Calculated properties

When substitutional lithium on the gallium site in GaInZnO₄ (R3m) (ordered host, defect in charge state -2) is calculated with r²SCAN, the distance from Li to O (the 3 nearest O) is 2.01 Å, the stretching force constant between Li and O (the 3 nearest O) is 1.0 eV/Å², the distance from Li to O (the 4th nearest O) is 2.03 Å, the stretching force constant between Li and O (the 4th nearest O) is 0.7 eV/Å², the distance from Li to O (the 5th nearest O) is 2.19 Å and the stretching force constant between Li and O (the 5th nearest O) is -0.4 eV/Å².